First-principles data

| compound | symmetry | theory | remark | energy of formation [eV/atom] |
|---|---|---|---|---|
| Cs₂MoOBr₅ | I4mm | r²SCAN+D3(BJ) | doubtful: it includes the strain energy of another functional's geometry | -1.7 |
| FePd₅ | Cmmm | PET-OMat-S (machine-learned potential) | - | -0.1 |
| BaGdO₃ | R3̄c | MACE-MPA-0 (machine-learned potential) | - | -2.9 |
| Co₆Mg₃AlSi₂ | Immm | PBEsol | - | -0.3 |